| compound | space group | system | functional | core-level binding energy referenced to the Fermi level [eV] | core-level binding energy shift [eV] | initial-state contribution to the core-level shift [eV] | relaxation contribution to the binding energy shift [eV] |
|---|---|---|---|---|---|---|---|
| PdSe (palladium monoselenide) | P4₂/m, No. 84 | inner-shell 3d electrons of Se atoms, reference: 2H-NbSe2, in space group 194 | r2SCAN meta-GGA | 53.90 | 0.80 | 0.65 | 0.15 |
| laitakarite (Bi4Se3) | R-3m | Bi 4f core level, reference: bismuth, in space group 166 | r2SCAN meta-GGA | 157.36 | 0.36 | 0.38 | -0.02 |